Simulation summary

| formula | system | method | remark | ¹⁷O NMR quadrupolar coupling parameter C_Q [MHz] |
|---|---|---|---|---|
| low-density amorphous InGaZnO4 (4.75 g/cm³) | O atom (bonded to 1 In, 1 Ga and 2 Zn at 1.91 to 2.34 Å), pristine, quenched model 6 | r2SCAN with semicore states | such values missed their lab check; a learned potential made the glass | -2.24 |